Calculations on GaIn4P4As in I-4m2 with r2SCAN+D3(BJ)-ATM yield a wavenumber of the lowest-lying optical phonon at the Brillouin zone centre (negative if imaginary) of 48.77 cm⁻¹.